First-principles data

When a polar Pca2_1 Hf0.5Zr0.5O2(001) slab between the (110) faces of two molybdenum electrodes shorted together (8 cation planes thick, ordered alloy, bcc Mo strained to fit the film, abrupt single-domain model, polarization counted from cubic fluorite, polarized from bottom to top, with one O vacancy between cation planes 6 and 7 from the bottom, on a site that is fourfold in the bulk, one per 79 Å², neutral cell) is calculated with r2SCAN+rVV10 (remark: not checked against measurements), the E_f(vacancy) (vs. O2 at 0 K, uncorrected) is 6.29 eV, the Bader electron transfer ΔN (defect → bottom-electrode atoms) is 0.01 and the number of electrons donated by the defect to the top electrode's own atoms (Bader analysis) is -0.02.